Calculated properties

RPBE at r²SCAN's lattice run on wurtzite zinc monoxide, C at the O position (CO), charge -1, Cs symmetry finished: ⟨d(C–Zn)⟩ over 4 Zn neighbors of the defect C = 1.938 Å